Computed values

Calculations on Hf$_{2}$SiN$_{4}$ (Fd-3m, No. 227) with rSCAN yield a heat of formation of -1.42 eV atom⁻¹.

With PET-OMat-S (machine-learned potential), we obtain for NbMoN$_{2}$ (P4/mmm, No. 123) a heat of formation of -0.51 eV atom⁻¹.

Calculations on In$_{5}$P$_{3}$Sb$_{2}$ (Cm, No. 8) with MACE-MPA-0 (machine-learned potential) yield a heat of formation of -0.16 eV atom⁻¹.

With RPBE+D3, we obtain for H2 K1 Li1 S2 (P$\bar{4}$m2) a heat of formation of -0.70 eV atom⁻¹.